Calculated properties

| formula | space group | functional | crystal density [g/cc] | energy above the convex hull of competing phases [meV atom⁻¹] | atomization energy per atom [eV/atom] |
|---|---|---|---|---|---|
| potassium thioantimonate (K3SbS4) | Cmc2_1, orthorhombic | r2SCAN+rVV10 | 2.69 | -42 | 3.31 |